| compound | space group | functional | magnetization M [μB/atom] | measured |
|---|---|---|---|---|
| Hf16Ni31HgAl16 | I-43m | r2SCAN | 0.00 | - |
| MgTlAs | P4/nmm, tetragonal | r2SCAN | 0.00 | - |
| MgPt7 | Fm-3m | r2SCAN | 0.00 | - |
| Ge2ON2 | Imm2, orthorhombic | r²SCAN+rVV10 | 0.00 | - |
| CuV2O6 | Pbam | r²SCAN+U+rVV10 | 0.00 | - |
| Fe3Pt | P4/mmm, tetragonal | r2SCAN | 2.25 | Fe3Pt (Cu3Au type, Pm-3m): saturation moment per atom = 2.24 μB (0 K, ordered state) |
| V5As2Se2 | C2/m, monoclinic | r2SCAN | 0.00 | - |
| Si15AsSe16S16 | P1, triclinic | vdW-DF3-opt2 | 0.00 | - |